First-principles data

According to HSE06+D3, AlGeSe (#166) has a volume of 23.2 Å³ per atom.